First-principles data

[N12] LiGaMn2O6 [R3] (remark: doubtful: it includes the strain energy of another functional's geometry): formation energy = -1.72 eV/atom
[r2SCAN+rVV10] Ni₂ZrLaGe₂ [P3̄m1]: formation energy = -0.82 eV/atom
[BEEF-vdW] GaIn₂Fe₁₃ [Amm2] (remark: doubtful: it includes the strain energy of another functional's geometry): formation energy = 0.08 eV/atom
[SevenNet-0 (machine-learned potential)] IrY₃O₇ [Cmcm]: formation energy = -2.69 eV/atom
[GAM] HgCd₃Se₂Te₂ [Amm2]: formation energy = -0.35 eV/atom
[GGA-PBEsol] Ni₃Pt₃Co [Imm2]: formation energy = -0.04 eV/atom
[GGA-PBEsol] ZrCa₂O₄ [Pbam]: formation energy = -3.30 eV/atom
[GGA-PBEsol] half-Heusler CdNaAs: formation energy = -0.32 eV/atom